Calculated properties

crystal	system	method	remark	enthalpy at 298 K relative to the separated reactants [kJ/mol]
reactant complex of the gas-phase reaction RuO4 + SiF(OSiH3)3 → RuO3(OSi(OSiH3)3)F	singlet; second reactant: a molecular model of a fluoride; surface modeled: silica	r²SCAN-D4//ωB97X-D3(BJ)	not checked against measurements	-20.2
the product complex of the gas-phase protolysis Rh(CH2CHCH2)3 + CH3OH → Rh(CH2CHCH2)2(CH3O) + CH3CHCH2	singlet	r²SCAN-D4//ωB97X-D3(BJ)	not checked against measurements	4.7